Simulation summary

Compound, Symmetry, Theory, Result
CuAlO(AsO4), P21/c, DFT (r2SCAN), mean on-site force constant Φii of Cu 209 N/m; mean on-site force constant Φii of Al 446 N/m; mean on-site force constant Φii of As 794 N/m; mean on-site force constant Φii of O 299 N/m
tetragonal Tm2Ge2O7, -, DFT (r2SCAN), mean on-site force constant Φii of Tm 254 N/m; mean on-site force constant Φii of Ge 584 N/m; mean on-site force constant Φii of O 260 N/m